DFT results

compound, system, method, remark, activation barrier (from the adsorbed state) [eV], transition-state energy (relative to the separated reactants) [eV], reverse barrier (from the adsorbed products) [eV], "overall barrier (largest rise from any state to a later one, desorption included) [eV]"
H-terminated Si(111) (one H per surface Si atom), "reaction Si-H* + AlCl3 → Si-AlCl2* + HCl (ligand exchange on a hydrogen-ended surface), 1.15 nm² cell", r2SCAN+rVV10, not checked against measurements, 1.54, 0.90, 0.43, 1.63
"F-covered SiO₂(0001) (α-quartz, 9.7 F/nm²)", "etch step (*O)SiF3 + COF2(g) → *OCOF + SiF4(g) (COF2 breaking the last Si-O back bond; once the site has reacted with 1 HF), 1.44 nm² cell", RPBE//r2SCAN+rVV10, r2SCAN+rVV10 missed its lab check on barriers, 3.65, 3.76, 3.97, 3.76